| compound | space group | case | theory | result |
|---|---|---|---|---|
| Pd3Co5Si8 | Cm | +3% uniaxial strain along [100], other dimensions held | MACE-MPA-0 (machine-learned potential) | E_strain 8.229 meV atom⁻¹; σ (uniaxial, tension positive) 6.730 GPa |
| ordered InP0.5As0.5 | Cm | -0.8% biaxial strain in the (001) plane | GFN1-xTB (tight binding) | E_strain 1.022 meV atom⁻¹; mean in-plane normal stress in the tension-positive convention -0.767 GPa |
| OsSb2 | Pnnm | +2% uniaxial strain along [100], other dimensions held | PET-OMat-S (machine-learned potential) | E_strain 6.320 meV atom⁻¹; σ (uniaxial, tension positive) 4.544 GPa |
| Pb2SbVO6 | Amm2 | +1% uniaxial strain along [010] | MACE-MPA-0 (machine-learned potential) | E_strain 0.786 meV atom⁻¹; σ (uniaxial, tension positive) 1.842 GPa |